Calculated properties

When Cu2 Pb5 S7 Sr1 (P1) is calculated with DFT-HSE06, the calculated smallest direct gap is 1.72 eV. We ran DFT-r2SCAN on MoIr5Pt3 (P42/mcm) and found that its mean atomic volume is 15 Å3/atom. When a Cu1 Mg1 Zn1(121) slab (Imma) is calculated with DFT-r2SCAN, the work function Φ is 4.1 eV. When Mg on the Al site in Al1 Cs1 Te2 (C2/c) is calculated with the study of a defect (r2SCAN+rVV10, against HSE06's band edges, with one trapped carrier's self-interaction removed), the defect formation enthalpy at mid-gap E_F under the growth conditions most favourable to the defect is -0.06 eV. When Ni4 O16 V1 W3 (P2) is calculated with DFT-r2SCAN, the ΔE vs. competing phases is 31 meV/atom. We ran r2SCAN+rVV10, with faces that a learned potential relaxed and DFT didn't on Cl8 In2 Ti3 (R3m) and found that its 5 nm particle formation energy from slabs optimized with a machine learning potential rather than DFT is -1.503 eV/atom. When Li7 Nb9 O18 (Cm) (without spin polarization) is calculated with DFT-r2SCAN, the calculated band gap is 0.0 eV. When Ag3NbSe4 (P-43m) is calculated with DFT-r2SCAN, the mean atomic volume is 30 Å3/atom. We ran DFT-r2SCAN on Al1 Cu2 Ga1 O4 (P-3m1) and found that its vertical energy gap from the conduction band edge to the next band up is 2.13 eV, its smallest energy separation to the next band among states near the valence band maximum is 0.00 eV, its hole effective mass in the lightest direction is 2.36 m_0, its m_h* along the heaviest direction is 10.44 m_0, its magnitude of the exchange splitting of the valence band edge is 0.00 eV and its energy separation between the highest and second-highest valence bands at the VBM k-point is 0.00 eV. When As1 Ca2 O24 S6 Sn1 (R3) is calculated with r2SCANh, the mean atomic volume is 14 Å3/atom. When a Gd3 N11 Si6(111) slab (P4bm) is calculated with DFT-r2SCAN, the surface energy σ is 1.9 J m⁻². When C2 Mo1 V1 (P6_3/mmc) is calculated with DFT-r2SCAN, the D_calc is 7.39 g/cm3, the ΔE vs. competing phases is 93 meV/atom, the cohesive energy per atom is 6.67 eV/atom and the DOS(E_F) is 0.42 per eV per atom.